P4/nmm CaHCl(001) on C2/c K2PaF7(11-1) by r2SCAN+rVV10 -> work of separation 0.202 J/m^2, shortest nearest-neighbor distance across the interface 2.45 Å, interfacial dipole 0.737 eV
P-3m1 La2O3(0001)/Immm Sr2PdO3(001) by r2SCAN+rVV10 -> work of separation 1.20 J/m^2, shortest nearest-neighbor distance across the interface 2.45 Å, interfacial dipole 1.73 eV
NaTaO3/LaAl0.25Sc0.75O3 on LaAl0.25Sc0.75O3(001) by a dielectric-dependent hybrid with spin–orbit coupling (remark: this method failed a lab check: barrier for electrons) -> band offset CBM(LaAl0.25Sc0.75O3) − CBM(NaTaO3) 2.25 eV
Fm-3m KBr(100)/I4/mmm Ca4Sb2O(001) by r2SCAN+rVV10 with HSE06 band edges -> band offset VBM(KBr) − VBM(Ca4Sb2O) -3.63 eV, band offset CBM(KBr) − CBM(Ca4Sb2O) 0.520 eV
Fm-3m TiN(100)/C2/m Ni3Sn4(100), lattice match 3 by r2SCAN+rVV10 -> shortest nearest-neighbor distance across the interface 1.83 Å, contact potential difference Φ(TiN) − Φ(Ni3Sn4) -1.64 eV
Fm-3m CaF2(110) on F-43m GaAs(110) by r2SCAN+rVV10 with HSE06 band edges -> band offset VBM(CaF2) − VBM(GaAs) -5.63 eV, band offset CBM(CaF2) − CBM(GaAs) 2.55 eV
ordered In0.75Ga0.25N (I-42m, No. 121) by DFT-r2SCAN -> E_form -0.20 eV per atom
MnFe5Rh2 (Pn-3m, No. 224) by DFT-r2SCAN -> cell volume per atom 12.9 Å³ per atom